Crystal & Space group & Functional & Result \\
\hline
Ca2NiO3F & P4/nmm & HSE06 & G$_{H}$ 56.90 GPa; isotropic Young's modulus in the Voigt–Reuss–Hill (VRH) scheme 149.1 GPa; C11 234.1 GPa; C12 99.19 GPa; C13 76.39 GPa; C33 210.2 GPa \\
Mn$_{6}$PtPd & Fm-3m, #225 & PET-OMat-S (machine-learned potential) & G$_{H}$ 91.15 GPa; isotropic Young's modulus in the Voigt–Reuss–Hill (VRH) scheme 181.6 GPa; C11 122.8 GPa; C12 28.74 GPa; C44 141.7 GPa; isotropic Poisson ratio (VRH) -0.004 \\